First-principles data

Measurements on V2O3 (R-3c) find a density of 4.87 g/cm³ (293 K). r2SCAN+U predicts that divanadium trioxide in #73 has a density of 4.78 g cm⁻³ and an energy above the convex hull of competing phases of -46 meV per atom.
Boltzmann equation in r2SCAN+D4 predicts that GeCl in #166 has a mean relative phonon linewidth at 300 K (dispersion-corrected r2SCAN) of 9.5 %.
r2SCAN predicts that the (1 0 0) face of MgCuAs in #62 (remark: may be polar) has a surface energy γ of 0.8 J m-2.
r2SCAN+rVV10 gives BiInSe in #62 a volume of 31 Å³/atom.
r2SCAN predicts that TaFe2 in P63/mmc has a K0 of 194 GPa.
r2SCAN predicts that Zr3Cu4Si2 in #189 has an average interband ε2 from 800 to 2500 nm of 27.5, an average 700–1350 nm optical absorption per particle volume for a small spherical nanoparticle in water of 4.4 μm² per μm³ and an average 400–700 nm optical absorption per particle volume for a small spherical nanoparticle in water of 12.7 μm² per μm³.
learned potential, on a structure that it relaxed and DFT didn't gives the (0 0 1) face of Ca3Pt4Zn7 in #12 a machine-learning force field (MLFF) adsorption energy ΔE_ads of H at a geometry relaxed only with the MLFF of -0.22 eV, a ML-potential ΔE_ads(CO) on the ML-relaxed, not DFT-relaxed, structure of -0.63 eV and an E_ads(H) − E_ads(CO) (ML potential energies and geometry, not DFT-relaxed) of 0.42 eV.
Meep, on r2SCAN predicts that 6H-BaFeO3 in #194 has a wire-grid polarizer extinction ratio at 365 nm of 14.9 dB and a wire grid polarizer transmission (365 nm) of 63 %.